gas-phase MnCl(CO)5 fragmentation yielding MnCl(CO)4 and CO by r2SCAN-D4//ωB97X-D3(BJ) (remark: not checked against measurements) → bond dissociation energy at 0 K 1.29 eV
gas-phase dissociation SiH2Me2 → SiH2Me + CH3 by B2GP-PLYP-D3(BJ)//ωB97X-D3(BJ) (remark: not checked against measurements) → bond dissociation energy at 0 K 3.75 eV
gas-phase dissociation LaHEt2 → LaEt2 + H by CCSD(T)//ωB97X-D3(BJ) (remark: not checked against measurements) → bond dissociation energy at 0 K 2.97 eV
gas-phase dissociation Hdmamp → (CH3)2NCHC(CH3)2OH + H, parent molecule: 1-dimethylamino-2-methyl-2-propanol by PBE0-D3(BJ)//ωB97X-D3(BJ) (remark: not checked against measurements) → bond dissociation energy at 0 K 3.73 eV
the gas-phase dissociation WCp → W + Cp by r2SCAN-D4//ωB97X-D3(BJ) (remark: not checked against measurements; a ground state's spin is unsure; a structure keeps a stray imaginary mode) → bond dissociation energy at 0 K 3.18 eV
dissociation of CH2CN into CHCN and H in the gas phase, parent molecule: cyanomethyl radical by ωB97M-V//ωB97X-D3(BJ) (remark: not checked against measurements) → bond dissociation energy at 0 K 4.40 eV
gas-phase dissociation AlCpH → AlH + Cp by B2GP-PLYP-D3(BJ)//ωB97X-D3(BJ) (remark: not checked against measurements) → bond dissociation energy at 0 K 2.15 eV
gas-phase dissociation c-C4H6F2 → C4H5F2 (SMILES FC1(F)[CH]CC1) + H, parent molecule: 1,1-difluorocyclobutane by r2SCAN-D4//ωB97X-D3(BJ) (remark: not checked against measurements) → bond dissociation energy at 0 K 4.05 eV
gas-phase dissociation tmeda → CH3NCH2CH2N(CH3)2 + CH3, parent molecule: tetramethylethylenediamine by B2GP-PLYP-D3(BJ)//ωB97X-D3(BJ) (remark: not checked against measurements) → bond dissociation energy at 0 K 3.17 eV
dissociation of HfF3(NH2) into HfF2(NH2) and F in the gas phase by r2SCAN-D4//ωB97X-D3(BJ) (remark: not checked against measurements) → bond dissociation energy at 0 K 6.86 eV
the gas-phase dissociation SiOF → SiF + O by PBE0-D3(BJ)//ωB97X-D3(BJ) (remark: not checked against measurements) → bond dissociation energy at 0 K 5.55 eV
dissociation of VO2Cl into VOCl and O in the gas phase by ωB97M-V//ωB97X-D3(BJ) (remark: not checked against measurements; unsure, as CCSD(T) disagrees) → bond dissociation energy at 0 K 4.94 eV
dissociation of SiF2ClI into SiFClI and F in the gas phase by CCSD(T)//ωB97X-D3(BJ) (remark: not checked against measurements) → bond dissociation energy at 0 K 6.66 eV
dissociation of IrHF3 into IrHF2 and F in the gas phase by PBE0-D3(BJ)//ωB97X-D3(BJ) (remark: not checked against measurements) → bond dissociation energy at 0 K 2.80 eV
the gas-phase dissociation HfOBr2 → HfOBr + Br by B2GP-PLYP-D3(BJ)//ωB97X-D3(BJ) (remark: not checked against measurements) → bond dissociation energy at 0 K 4.34 eV
gas-phase dissociation HfCl3(NHMe) → HfCl2(NHMe) + Cl by PBE0-D3(BJ)//ωB97X-D3(BJ) (remark: not checked against measurements) → bond dissociation energy at 0 K 5.24 eV